Crystal, Space group, Case, Theory, Small-strain constrained modulus [GPa]
CoAl, Pm-3m, "in uniaxial strain normal to (111), lateral lattice held", DFT-r2SCAN, 420